Computed values

Compound  Space group  Method  Result
PtPdNi2Mn  P21/m  r2SCAN  mean Bader charge (Mn) 0.88 e; mean Bader charge (Ni) 0.12 e; mean Bader charge (Pd) -0.34 e; mean Bader charge (Pt) -0.78 e
Zn2PbF6  P-31m  r2SCAN  hole mass (in the ab plane) 1.6 m_e; hole mass (along c) 1.0 m_e